DFT results

Mg4CdSnS6 (P2/m) by DFT (PBEsol) => formation energy per atom -1.13 eV per atom
Ni2SnCuIn2 (P-6m2) by r2SCAN meta-GGA => formation energy per atom 0.42 eV per atom
Ta5MoSi2 (P-4m2, No. 115) by PET-OMat-S (machine-learned potential) => formation energy per atom -0.30 eV per atom
CsVCl6 (F-43m, No. 216) by r2SCAN meta-GGA => formation energy per atom -1.51 eV per atom
TaNb5C3S6 (Cm, No. 8) by optB86b-vdW (remark: doubtful: it includes the strain energy of another functional's geometry) => formation energy per atom -1.07 eV per atom
Be2CuGaTe4 (I-42m, No. 121) by DFT-LDA => formation energy per atom -0.29 eV per atom
pyrite-type SiO2 (Pa-3) by MACE-MPA-0 (machine-learned potential) => formation energy per atom -2.41 eV per atom; vs lab value: SiO2 (phase not stated): formation enthalpy -3.146 eV/atom (298 K)
MgHf2N (R3m, No. 160) by DFT (PBEsol) => formation energy per atom -0.96 eV per atom